formula; space group; case; theory; remark; result
orthorhombic Au2InSn; Pmmn; P21/m before relaxation; optB88-vdW; doubtful: it includes the strain energy of another functional's geometry; energy of formation -0.11 eV per atom
tetragonal Y4Ag3Zn; P4/mmm; -1% equibiaxial strain in (001); DFT-r2SCAN; -; volume 23.3 Å³ per atom
monoclinic Ba2Au2Zn; C2/m; -; DFT-r2SCAN; -; calculated band gap 0.00 eV
tetragonal Sc4Hf2TlIn; P4/mmm; +0.75% equibiaxial strain in (001); HSE12s; -; calculated band gap 0.00 eV